DFT results

## Au5La4Y(101) slab (P4/mmm, No. 123), 14.4 Å slab
r2SCAN+SOC results
remark: doubtful: it includes the strain energy of another functional's geometry
surface formation energy: 1.07 J m⁻²

## Ca3Pd2 (P4/mbm, No. 127), neutral interstitial nitrogen, 30-site supercell
DFT (PBEsol) results
DOS within ~0.4 eV of E_F: 0.400 states/eV per atom

## NiPd2Se4 (Imma, No. 74)
r2SCAN meta-GGA results
unit-cell parameter a: 7.203 angstrom
b-axis length: 7.418 angstrom
c: 10.38 angstrom

## Cl4Cs2I2Te(101) slab (I4/mmm, No. 139), 18.8 Å slab
HSE06 hybrid DFT results
ionisation energy: 6.19 eV

## AlAuTa2(100) slab (I4/mmm, No. 139), 3.9 Å slab
r2SCAN+SOC results
remark: doubtful: it includes the strain energy of another functional's geometry
surface formation energy: 2.25 J m⁻²

## Ge3SeTe2(11-20) slab (P3m1, No. 156), 10.2 Å slab
r2SCAN meta-GGA results
E_vac − E_CBM: 4.14 eV

## Fe5Si3 (P63/mcm), Ir substituting for Fe (8-fold site), 1 in 20
SCAN+rVV10 results
remark: doubtful: it includes the strain energy of another functional's geometry
substitutional energy: -0.09 eV

## nickel molybdate(110) slab (Cmcm, No. 63), 14.1 Å slab
optB88-vdW results
largest single-site spin moment (m_max): 1.633 μB

## C2SeSnV4 (P-6m2, No. 187), phosphorus-for-carbon substitution, 1 out of 8
r2SCAN meta-GGA results
unit-cell parameter a: 3.192 angstrom
c: 12.00 angstrom
mean dopant–neighbour distance over the 6 closest atoms: 2.308 angstrom
volumetric strain based on volume per atom: 3.027 %

## Au4Cu3 (I4/mmm, No. 139), neutral missing copper atom (13-fold site), 35-site supercell
r2SCAN+SOC results
DOS within ~0.4 eV of E_F: 0.299 states/eV per atom

## GeMnRhTi(110) slab (F-43m, No. 216), 10.5 Å slab
DFT (PBEsol) results
net spin moment: 0.24 μB per atom

## Re8CrFeSi6 (I-42m)
TASK results
net spin moment: 0.23 μB per atom

## Ga2IrSc, (110)-oriented slab, thickness ≈ 8 Å, indices referred to the ordered cell
HSE06 hybrid DFT results
DOS within ~0.2 eV of E_F: 0.478 states/eV per atom

## Ag2BeS4Sn(100) slab (I-4, No. 82), 14.1 Å slab
PET-MAD-S 1.6 (machine-learned potential) results
surface formation energy: 0.78 J m⁻²

## LiIrSn4 (Fmmm), Cu substituting for Li, 1 in 4
SOGGA results
remark: doubtful: it includes the strain energy of another functional's geometry
substitutional energy: 1.11 eV

## BaSrMn2O5 (P4/mmm), Zn substituting for Mn, 1 in 8
N12 results
remark: not the ground state
DOS within ~0.4 eV of E_F: 0.275 states/eV per atom
near-E_F spin polarization: 9.69 %
net magnetic moment of the simulation cell (spin only): 26.12 μB
largest single-site spin moment (m_max): 3.421 μB